At the rev-vdW-DF2 level, B–H bond cleavage in adsorbed BH on Mo(110), leaving B* and H* (remark: this method missed its lab check) shows a forward barrier Ea,fwd, referenced to the adsorbed reactant of 0.42 eV.